Computed values

Compound, Functional, Result
rock-salt LiI(100)/orthorhombic Ag₂SO₄(001) junction, r²SCAN+rVV10, work of separation 0.69 J/m²; shortest interfacial contact distance 1.90 Å; dipole-induced potential shift at the interface -0.58 eV
hexagonal AlN(11-20)/α-CdP₂(100) heterointerface, r²SCAN+rVV10 with HSE06 band edges, ΔEv (film relative to the substrate) -1.69 eV; ΔEc (film relative to the substrate) 1.84 eV